orthorhombic NbTeSe (Pmma, orthorhombic) by PET-OMat, harmonic (on a structure that the potential relaxed and DFT didn't) -> lowest zone-center optical phonon frequency (MLIP, imaginary shown as negative) 21 cm^-1, MLIP highest zone-center phonon frequency without the non-analytical correction 273 cm^-1, lowest vibrational wavenumber among modes that double the unit cell (machine-learned force field, negative when imaginary) 15 cm^-1, most negative phonon frequency (MLIP, 0 if no imaginary modes) 0 cm^-1, highest phonon frequency from a machine-learned interatomic potential 273 cm^-1, average phonon frequency from a machine-learning interatomic potential 143 cm^-1
monoclinic iron rhodium fluoride FeRhF8 (C2/m, monoclinic) by PET-OMat, harmonic (on a structure that the potential relaxed and DFT didn't) -> lowest zone-center optical phonon frequency (MLIP, imaginary shown as negative) 21 cm^-1, MLIP highest zone-center phonon frequency without the non-analytical correction 678 cm^-1, lowest vibrational wavenumber among modes that double the unit cell (machine-learned force field, negative when imaginary) 10 cm^-1, most negative phonon frequency (MLIP, 0 if no imaginary modes) 0 cm^-1, highest phonon frequency from a machine-learned interatomic potential 694 cm^-1, average phonon frequency from a machine-learning interatomic potential 287 cm^-1